Calculations on Nb3Pt5 in P4/mmm, no. 123 with PET-OMat-S (machine-learned potential) (remark: without LO-TO splitting) yield a highest zone-center phonon frequency of 217 cm⁻¹.

With r2SCAN, we obtain for ZrAl2N in Cmmm, no. 65 (remark: without LO-TO splitting) a highest zone-center phonon frequency of 531 cm⁻¹.

Calculations on V2Mn2FeAl in Cmcm, no. 63 with PBEsol (remark: without LO-TO splitting) yield a highest zone-center phonon frequency of 518 cm⁻¹.

Calculations on Hf3Sn2 in P4/mbm, no. 127 with optB88-vdW (remark: without LO-TO splitting) yield a highest zone-center phonon frequency of 203 cm⁻¹.

With SevenNet-0 (machine-learned potential), we obtain for Zn3CdIr4Rh4Al4 in P-43m, no. 215 (remark: without LO-TO splitting) a highest zone-center phonon frequency of 317 cm⁻¹.

Calculations on AgAuCdSiSe4 in I-4 with PET-OMat-S (machine-learned potential) (remark: without LO-TO splitting) yield a highest zone-center phonon frequency of 375 cm⁻¹.

With MACE-MPA-0 (machine-learned potential), we obtain for Ca2Sb2O7 in P21 (remark: without LO-TO splitting) a highest zone-center phonon frequency of 747 cm⁻¹.

Calculations on Co4ZnIn3 in P4/mmm, no. 123 with PBEsol (remark: without LO-TO splitting) yield a highest zone-center phonon frequency of 233 cm⁻¹.